Formula  Space group  Case  experimental value  Method  Remark  Effective mass of electrons [m₀]
Li4Sr4Bi3Sb  No. 107  +1.5% axial strain in the [100] direction  -  GGA-PBEsol  doubtful  0.15
Pb3O4  No. 55  under uniaxial strain of +1% in the [100] direction, other dimensions fixed  -  SOGGA11  -  0.57
La3NbO7  Pnma  -1.2% biaxial strain in the (100) plane  -  optPBE-vdW  doubtful  1.62
K2TlBr3  No. 71  -  -  vdW-DF2  -  0.56
LaYSiN2O2  No. 156  -  -  LAK  -  0.51
Kr  No. 225  at a pressure of 4 GPa  Kr (solid, Fm-3m) at ambient pressure: electron mass 0.5 m_e (from Wannier series of methyl iodide impurity, impurity absorption spectra)  LDA  -  0.33
LiBaCoH6  No. 216  -  -  GGA-PBEsol  -  0.89
3R-LaCuO2  -  under biaxial strain of +1.6% in the (10-10) plane  -  GGA-PBEsol  -  0.78
Rb2CdGeSe4  No. 5  -  -  r²SCAN  -  0.61
alpha-SrSiO3  -  -1.2% axial strain in the [010] direction  -  r²SCAN  -  0.47
C5H5Cl3Ti  No. 11  -  -  r²SCAN  doubtful  4.32
K2Ge2Br4ICl  No. 6  -  -  SCAN  doubtful  0.35
Cu2MnI4  No. 42  in the Cu2CoI4 lattice  -  GGA-PBEsol  doubtful  3.19
Mg2ZnBN3  No. 194  -  -  LDA  -  0.25
Cd3GeO4  P1  -  -  PBEsol+D3(BJ)  -  0.33
GaAl5P4As2  Cm  -  -  LDA  -  0.24
NbIrPb  F-43m  -  -  r²SCAN  -  0.26
C6H12Se2  No. 2  at a pressure of 2 GPa  -  LDA  -  2.28
chalcopyrite CdSiP2  -  +1.5% biaxial strain in (001), no Poisson relaxation  -  TASK  -  0.36
Mg2YbWO6  No. 146  -  -  r²SCAN  -  1.98
SiC  No. 156  -  SiC (phase not stated): electron mass 0.6 m_e  LDA  -  0.34
Mg2YPO6  No. 146  -  -  HSE  -  1.18
SeO2Cl2  No. 43  at a pressure of 4 GPa  -  rev-vdW-DF2  -  0.55
RuO4  C2/c  -  -  r2SCAN+D3(BJ)  -  2.37